At the B2GP-PLYP-D3(BJ)//ωB97X-D3(BJ) level, electron-impact ion-pair formation of Y⁺ and Br⁻ from gas-phase YBr (remark: not checked against measurements; a ground state's spin is unsure) shows a thermodynamic threshold (T = 0 K) of 7.55 eV. At the PBEsol level, wurtzite-structure Al0.75Sc0.25N with 8.33% of its cation sites occupied by B ((0001) film, -2% biaxial strain, one Al32Sc12B4N48 SQS, single-domain) (remark: the same calculation in r2SCAN+rVV10 missed its lab check) shows a piezoelectric strain coefficient d33,f of a clamped thin film, normal to the film plane of 6.79 pm/V.